We ran RPBE on r²SCAN geometries on Zr on Os's site in OsAl (Pm-3m) (remark: not checked against measurements) and found that its solution energy (against bulk Zr and bulk Os) is 0.16 eV.
When a Zn atom (neighbours O at 1.94, 1.95 and 1.99 Å; H at 1.63 Å; nearest metal Zn at 3.00 Å; 1.64 Å from the defect) at an O vacancy holding two H (charge 0; as two H on metals; the missing O was bonded to 4 Zn; nearest metals Zn at 1.9 Å, Zn at 1.9 Å, Zn at 2.3 Å, Zn at 2.4 Å and Zn at 3.1 Å) in amorphous In-Zn oxide (In:Zn = 1:5) is calculated with DFT-r2SCAN (remark: not checked against measurements; a learned potential made the glass; with the core hole its sign may differ), the initial-state Zn 1s binding-energy shift (relative to its element's mean in the defect-free film) is 0.13 eV and the initial-state Zn 1s binding-energy shift (relative to the same atom without the defect) is 0.38 eV.
When Si2Ti (P6222) (C40 structure, in tension along [10-10], other stresses relaxed) is calculated with DFT-r2SCAN, the Young's modulus (at small strain) is 325 GPa.
When the Ag_Hf defect in HfO2 (P42/nmc) (in the growth that favours it most, with chemical potentials relative to the elements of 0 eV for Ag and -9.07 eV for Hf) is calculated with r²SCAN with HSE06 band edges (remark: not checked against measurements), the formation energy with Fermi level at valence band top (charge +1) is 2.65 eV, the formation energy with Fermi level at valence band top (charge 0) is 4.42 eV, the formation energy with Fermi level at valence band top (charge -1) is 5.82 eV, the formation energy with Fermi level at valence band top (charge -2) is 7.62 eV, the formation energy with Fermi level at valence band top (charge -3) is 10.06 eV and the formation energy with Fermi level at valence band top (charge -4) is 15.80 eV.
When gaseous CoH(iPr-amd)⁻ (anion of: (N,N'-diisopropylacetamidinato)hydridocobalt) is calculated with ωB97M-V//ωB97X-D3(BJ), the ground-state spin multiplicity is 3.
We ran HSE06 + transition-state theory with a kT/h prefactor on Si_db (back-bonded to two Si and one O) in the vicinity of the interface of HfO2/SiO2 on a Si(001) substrate (model no. 2) (0.5 Å into the Si from interface 1, the upper (001) face of Si against SiO2, total charge 0, reaction: Si• + HF → Si-F + H) (remark: one path at one site in one model; the released atom ends up bonded, not free; an end point may not be fully relaxed; the reactants have a lower arrangement; not checked against measurements) and found that its log10 of the zero-point-corrected forward rate per second (at 125 °C) is 2.0 and its log10 of the zero-point-corrected forward rate per second (at 400 °C) is 6.7.
When O/InP(110) with 8.2 O atoms nm⁻² adsorbed on the originally clean surface (1.47 nm² cell) is calculated with r²SCAN+rVV10 (remark: a rebuilt layer, which a real surface needn't reach; this method missed its lab check on level shifts), the highest occupied level of the slab's upper half (relative to vacuum) is -5.53 eV and the lowest unoccupied level of the slab's upper half (relative to vacuum) is -3.99 eV.
We ran rev-vdW-DF2 on Mg in place of one Si atom 5.1 Å below the Si/Ti-terminated Ti5Si3(0001) surface (remark: run without spin, though it may be magnetic) and found that its height of Mg above the clean surface's top atoms is -5.06 Å, its displacement of Mg from the lattice site is 0.08 Å, its distance from Mg to the nearest Ti is 2.66 Å, its distance from Mg to the nearest Si is 2.87 Å, its Bader charge of Mg is 1.24 e and its largest displacement of a host atom is 0.19 Å.
We ran DFT-r2SCAN on interstitial Br (Br_i) diffusion in AsGa (path: the lowest for long-range travel, charge +1) (remark: this method missed its lab check) and found that its lowest principal value of the saddle's elastic dipole less the ground state's orientation average (positive if it expands the crystal) is -0.7 eV, its middle principal value of the saddle's elastic dipole less the ground state's orientation average (positive if it expands the crystal) is -0.1 eV and its highest principal value of the saddle's elastic dipole less the ground state's orientation average (positive if it expands the crystal) is 7.3 eV.
When substitutional Nb at a site 2.2 Å below the Ta(110) surface is calculated with BEEF-vdW on rescaled rev-vdW-DF2 geometries (remark: the same calculation in rev-vdW-DF2 missed its lab check on pure metals), the substitution energy (Nb taken from solid Nb, Ta returned to solid Ta) is 0.01 eV and the segregation energy (from the like site 4.6 Å deep, negative if this site is favored) is 0.01 eV.
We ran harmonic transition-state theory on RPBE//rev-vdW-DF2 on SiOC(CH3)(CHC(CH3)(O))* → acac* + Si* on the Rh(100) surface (acac: acetylacetonate) (remark: the barrier may be too low, as DFT didn't follow the whole path) and found that its log10 of the forward rate constant in s⁻¹ (200 °C) is 6.0, its log10 of the forward rate constant in s⁻¹ (300 °C) is 7.2, its log10 of the forward rate constant in s⁻¹ (400 °C) is 8.1 and its log10 of the backward rate constant in s⁻¹ (300 °C, per site at unit coverages) is 7.3.
When an O atom (bonded to 4 Hf at 2.03 to 2.42 Å; 4.8 Å into the amorphous HfO2 from the interface) in a stack of a-HfO2 on a-In3GaZn2O8 is calculated with PBEsol ΔSCF on HSE06 geometries (remark: atoms' shifts narrowly missed their lab check; one small model of the interface), the core-level O 1s binding-energy shift (relative to the mean line inside the amorphous HfO2) is 0.23 eV, the initial-state part of the O 1s shift (relative to the mean line inside the amorphous HfO2) is 0.28 eV and the final-state (screening) part of the O 1s shift (relative to the mean line inside the amorphous HfO2) is -0.05 eV.
When gaseous 4-MeC6H4NH2 (name: 4-methylaniline) is calculated with G0W0@ωB97X-D3(BJ)//ωB97X-D3(BJ), the binding energy of occupied level 7 (counted from the highest, with levels of like energy grouped) is 13.4 eV, the binding energy of occupied level 8 (counted from the highest, with levels of like energy grouped) is 14.3 eV, the binding energy of occupied level 9 (counted from the highest, with levels of like energy grouped) is 14.3 eV, the binding energy of occupied level 10 (counted from the highest, with levels of like energy grouped) is 14.9 eV, the binding energy of occupied level 11 (counted from the highest, with levels of like energy grouped) is 15.6 eV and the binding energy of occupied level 12 (counted from the highest, with levels of like energy grouped) is 17.1 eV.
When IrF6 adsorbed on Al/Ir-terminated IrAl(110) precovered with 2.9 CH3CH(CH2)CH3 per nm² (1.02 nm² cell) is calculated with rev-vdW-DF2 (remark: this method missed its lab check on clean surfaces), the adsorption energy (negative if bound) is -5.29 eV.
We ran harmonic transition-state theory on optB88-vdW//rev-vdW-DF2 on the dissociation of adsorbed O3 to adsorbed O2 and O on Ir(111) with 1.9 preadsorbed acetylacetonate ligands per nm² (1.61 nm² cell, acac: acetylacetonate) (remark: the same calculation in rev-vdW-DF2 missed its lab check on clean surfaces' barriers; an adsorbed state may be short-lived; it may split as it lands; no saddle was found on the path) and found that its log10 of the forward rate constant in s⁻¹ (200 °C) is 13.0, its log10 of the forward rate constant in s⁻¹ (300 °C) is 13.1 and its log10 of the forward rate constant in s⁻¹ (400 °C) is 13.1.
When gaseous MoO2Cl(OEt) (name: chloro(ethoxo)dioxomolybdenum) is calculated with binary-encounter-Bethe (BEB) theory on G0W0 levels//ωB97X-D3(BJ) (remark: not checked against measurements), the electron-impact ionization rate coefficient (Maxwellian electrons, kT = 2 eV) is 2e-16 m³/s, the electron-impact ionization rate coefficient (Maxwellian electrons, kT = 3 eV) is 2.2e-15 m³/s, the electron-impact ionization rate coefficient (Maxwellian electrons, kT = 5 eV) is 1.8e-14 m³/s and the electron-impact ionization rate coefficient (Maxwellian electrons, kT = 10 eV) is 1.1e-13 m³/s.